{"formula": "AuAlS2", "sg": "R-3m", "xc": "r2SCAN", "averaged Au self-IFC [N/m]": 116, "averaged Al self-IFC [N/m]": 152, "averaged S self-IFC [N/m]": 191}